Crystal, Symmetry, System, Method, Result
MnP-type NiGe, -, "(001) slab, t_film = 5.7 Å", PBEsol, avg. NN distance r_NN 2.316 angstrom; z_max − z_min of the slab's atomic positions 4.445 angstrom; smallest interatomic separation 2.303 angstrom
CsCl-type MnRh, -, "(110) slab, t_film = 12.5 Å", LDA, avg. NN distance r_NN 2.516 angstrom; z_max − z_min of the slab's atomic positions 10.57 angstrom; smallest interatomic separation 2.447 angstrom
CdZnTe2, I-42d, "(110) surface, 4.5 Å film", PBEsol, avg. NN distance r_NN 2.616 angstrom; z_max − z_min of the slab's atomic positions 2.960 angstrom; smallest interatomic separation 2.562 angstrom
half-Heusler NiMnSb, F-43m, "(110) surface, 6.3 Å film", PBE, avg. NN distance r_NN 2.507 angstrom; z_max − z_min of the slab's atomic positions 4.412 angstrom; smallest interatomic separation 2.422 angstrom
LaNi2B2C, I4/mmm, "(100) surface, 7.6 Å film", PBE, avg. NN distance r_NN 1.869 angstrom; z_max − z_min of the slab's atomic positions 5.863 angstrom; smallest interatomic separation 1.464 angstrom
HfTiC2, "R-3m, rhombohedral", "(11-20) slab, t_film = 9.4 Å", LDA, avg. NN distance r_NN 2.103 angstrom; z_max − z_min of the slab's atomic positions 7.735 angstrom; smallest interatomic separation 2.016 angstrom
Nb2CP, P63/mmc, "(11-20) surface, 8.2 Å film", r²SCAN, avg. NN distance r_NN 2.240 angstrom; z_max − z_min of the slab's atomic positions 7.060 angstrom; smallest interatomic separation 2.113 angstrom
RuNiSi2, "Pmn2_1, orthorhombic", "(100) slab, t_film = 9.0 Å", r²SCAN, avg. NN distance r_NN 2.301 angstrom; z_max − z_min of the slab's atomic positions 7.430 angstrom; smallest interatomic separation 2.235 angstrom
In2PSb, "R3m, rhombohedral", "(11-20) slab, t_film = 8.8 Å", PBEsol, avg. NN distance r_NN 2.600 angstrom; z_max − z_min of the slab's atomic positions 7.680 angstrom; smallest interatomic separation 2.523 angstrom
ZnBi2Te4, "R-3m, rhombohedral", "nanosheet, 2 ML", rev-vdW-DF2, avg. NN distance r_NN 2.997 angstrom; thickness d from the bottommost to the topmost atom 24.31 angstrom; mean interlayer spacing ⟨d⟩ 13.52 angstrom
θ-Al2Cu, -, "(100) slab, t_film = 8.9 Å", LDA, avg. NN distance r_NN 2.439 angstrom; z_max − z_min of the slab's atomic positions 7.351 angstrom; smallest interatomic separation 2.373 angstrom
In2NAs, "Pmn2_1, orthorhombic", "(100) slab, t_film = 5.8 Å", r²SCAN, avg. NN distance r_NN 2.234 angstrom; z_max − z_min of the slab's atomic positions 4.838 angstrom; smallest interatomic separation 2.071 angstrom
Fe2PtNi9, P-3m1, "(0001) surface, 6.2 Å film", PBE, avg. NN distance r_NN 2.519 angstrom; z_max − z_min of the slab's atomic positions 4.134 angstrom; smallest interatomic separation 2.510 angstrom
HgS, "P6_3mc, hexagonal", "(10-10) slab, t_film = 7.2 Å", PBEsol, avg. NN distance r_NN 2.387 angstrom; z_max − z_min of the slab's atomic positions 7.406 angstrom; smallest interatomic separation 2.309 angstrom
NaCl-type SnAs, -, "(001) slab, t_film = 14.3 Å", PBEsol, avg. NN distance r_NN 2.783 angstrom; z_max − z_min of the slab's atomic positions 11.38 angstrom; smallest interatomic separation 2.752 angstrom
Sr2ZrTiO6, I4/m, "(100) surface, 5.6 Å film", PBEsol, avg. NN distance r_NN 2.000 angstrom; z_max − z_min of the slab's atomic positions 4.773 angstrom; smallest interatomic separation 1.762 angstrom
CoNiAl2, "P4/mmm, tetragonal", "(110) slab, t_film = 6.1 Å", PBE, avg. NN distance r_NN 2.446 angstrom; z_max − z_min of the slab's atomic positions 4.266 angstrom; smallest interatomic separation 2.398 angstrom
Ni2In3, "P-3m1, trigonal", "(0001) slab, t_film = 5.2 Å", LDA, avg. NN distance r_NN 2.625 angstrom; z_max − z_min of the slab's atomic positions 3.641 angstrom; smallest interatomic separation 2.616 angstrom
YScInN3, C2/m, "(100) surface, 4.9 Å film", PBEsol, avg. NN distance r_NN 2.248 angstrom; z_max − z_min of the slab's atomic positions 3.394 angstrom; smallest interatomic separation 2.144 angstrom
alpha-Pt2Si, -, "(100) slab, t_film = 9.8 Å", PBEsol, avg. NN distance r_NN 2.437 angstrom; z_max − z_min of the slab's atomic positions 7.991 angstrom; smallest interatomic separation 2.405 angstrom
BiSb3Se2TeS3, -, sheet, PBEsol, avg. NN distance r_NN 2.723 angstrom; thickness d from the bottommost to the topmost atom 7.023 angstrom; unit cell dimension a 4.002 angstrom; cell length b 6.931 angstrom; mean bond length at the Te site for 3-fold coordination 2.981 angstrom; mean bond length at the S site for 3-fold coordination 2.680 angstrom
HfTiSe4, "Pc, monoclinic", "(010) slab, t_film = 12.9 Å", PBEsol, avg. NN distance r_NN 2.558 angstrom; z_max − z_min of the slab's atomic positions 12.43 angstrom; smallest interatomic separation 2.464 angstrom
Fe3Ni4, "C2/m, monoclinic", "(001) slab, t_film = 17.4 Å", PBE, avg. NN distance r_NN 2.460 angstrom; z_max − z_min of the slab's atomic positions 16.33 angstrom; smallest interatomic separation 2.406 angstrom
TiVCo2Si2, Pmn21, "(100) surface, 3.6 Å film", PBE, avg. NN distance r_NN 2.302 angstrom; z_max − z_min of the slab's atomic positions 2.545 angstrom; smallest interatomic separation 2.284 angstrom